## Pt6AgAu5 in I4mm, tetragonal
PBEsol results
energy of mixing from PtAu and PtAg in the P4/mmm structure: -9.604 meV/atom

## ZrTa2C3 in Immm, orthorhombic, (001) surface plane, 19.3 Å thick layer
PBE results
surface energy: 3.6 J/m²